Formula	Case	Method	Remark	Core-level F 1s binding-energy shift (relative to F on O's site at charge +1) [eV]	Initial-state part of the F 1s shift (relative to F on O's site at charge +1) [eV]	Final-state (screening) part of the F 1s shift (relative to F on O's site at charge +1) [eV]
corundum (aluminum(III) oxide)	pair made of F replacing O and F replacing O, charge -2, atom: F with 3 Al at 1.78 to 2.16 Å, 1 F at 2.13 Å and 1 O at 2.27 Å, part of the defect	r2SCAN ΔSCF	such values missed their lab check, which had only other elements	-3.51	-3.32	-0.19